Computed values

- amorphous In-Ga-O with In:Ga = 3:1, O atom (bonded to 4 In; to 3 In without the defect; 3.30 Å from the defect) at an O vacancy (charge +2; the missing O was bonded to 2 In and 1 Ga; nearest metals Ga at 2.0 Å, In at 2.5 Å, In at 3.0 Å, In at 3.2 Å and Ga at 3.4 Å): LAK on r2SCAN geometries (remark: such values missed their lab check; a learned potential made the glass; includes a lasting rearrangement of the glass) ¹⁷O quadrupolar coupling constant C_Q 2.94 MHz
- rutile TiO2 with 1 Zn for Ti and 1 interstitial Zn in 8 formula units, lowest arrangement found, stress-free, space group P1, the ideal rutile cell's axes a ≤ b: PBEsol (remark: the same calculation in r2SCAN+rVV10 missed its lab check; functionals give different forms of the rutile cell; functionals disagree on whether it's polar; the cell is polar, so this may be a frozen ferroelectric's response; undoped rutile TiO2 comes out much too soft) soft phonon frequency for polarization along a 147 1/cm, polar soft-mode frequency ω$_{SM}$ along b 147 1/cm, soft-mode wavenumber along c 241 1/cm, soft-mode dielectric strength normalised to the sum over all polar phonons (E ∥ a) 0.16, ratio of the soft-mode dielectric strength to the ionic permittivity along b 0.11, relative contribution of the soft mode to the lattice dielectric constant along c 0.13
- hexagonal gallium(III) nitride, $\mathrm{Be_{Ga}}$, charge -1, C3v symmetry, atom: the defect's Be, with 4 N as neighbours: r2SCAN highest single-atom vibrational wavenumber with all other atoms frozen 542 1/cm, Einstein wavenumber along the intermediate principal axis (all other atoms fixed) 538 1/cm, Einstein wavenumber along the softest principal axis (all other atoms fixed) 532 1/cm
- WSi$_{2}$ (C11b) (211) twin boundary with Ru on W sites, substituting on the most open W site, one solute atom per 0.85 nm²: r2SCAN (remark: not checked against measurements) solute binding energy relative to a substitutional site in bulk WSi$_{2}$, negative if bound -0.36 eV
- clean Ir(111), ordered monolayer of the carboxylic acid C13H10O2 (R-COOH → RCOO* + ½ H2, R = biphenyl-4-yl), 5.24 molecules per nm², 2 per cell: rev-vdW-DF2 (remark: not checked against measurements) substrate workfunction (WF) before SAM deposition 5.79 eV
- amorphous Ga-Zn-O with Ga:Zn = 5:1, Ga atom (bonded to 5 O at 1.82 to 2.06 Å), defect-free, quenched sample 8: r2SCAN with semicore states (remark: such values missed their lab check; a learned potential made the glass) C_Q(⁷¹Ga) 16.2 MHz
- amorphous multicomponent oxide with In, Ga and Zn cations in a mole ratio of 5:1:6, Zn atom (bonded to 4 O at 1.91 to 2.04 Å), defect-free, quenched sample 5: LAK on r2SCAN geometries (remark: such values missed their lab check; a learned potential made the glass) nuclear quadrupole coupling constant C_Q of ⁶⁷Zn 17.0 MHz
- free-standing (010) slab of polar orthorhombic (Pca21) ZrO$_{2}$ with 2 cation layers, polar axis c, with 2 × (O replaced by 2 F) on each face per 27 Å² cell: LDA on r2SCAN+rVV10 geometries (remark: not checked against measurements; the bare film is only metastable; it may have no barrier to the lower form; only metastable) reaction energy ΔE$_{r}$ of the pristine film with HF, releasing H$_{2}$O, per O replaced by 2 F (negative if favourable) -2.295 eV
- NbCl$_{5}$ on clean monoclinic HfO$_{2}$(-111), coverage 0.76 per nm², intact: r2SCAN+rVV10 (remark: not checked against measurements; at best metastable, as a reacted form is lower in r2SCAN+rVV10) adsorption energy (negative if bound) -3.42 eV
- amorphous In-Ga-Zn oxide (In:Ga:Zn = 2:1:1), O atom (bonded to 1 In, 1 Ga and 2 Zn at 1.87 to 2.22 Å), defect-free, quenched sample 8: LAK on r2SCAN geometries (remark: such values missed their lab check; a learned potential made the glass; the sign means little, as η is near 1) ¹⁷O quadrupolar coupling constant C_Q -3.01 MHz
- adsorbed Ru(PF$_{3}$)$_{4}$ on Ru(0001) with preadsorbed I at 2.5 atoms/nm², 1.59 nm² cell: rev-vdW-DF2 (remark: an adsorbed state may be short-lived; the layer has a lower arrangement that the search missed; the search may have missed a lower arrangement of the layer) Bader charge on the adsorbate (net) -0.71 e, work-function difference between the surface with and without the adsorbate 0.45 eV, maximum harmonic vibrational wavenumber of the adsorbate 851 1/cm
- MgZn$_{7}$Se$_{8}$ (space group F-43m), $\mathrm{Fe_{Zn}}$, an ordered alloy, on the 24g site with 4 Se neighbours at a mean 2.46 Å, with the pure elements as reservoirs: r2SCAN with HSE06 band edges (remark: not checked against measurements) defect formation enthalpy with the Fermi energy at midgap 1.18 eV, preferred defect charge q with the electron chemical potential at mid-gap 0.00 e